ordered Cd₀.₅Zn₀.₅Te (P4̄m2, No. 115), -1.5% uniaxial strain along [100], other dimensions held
functional: bond-order (force field)
lowest Γ-point phonon frequency excluding acoustic modes (imaginary reported as negative): 88.79 1/cm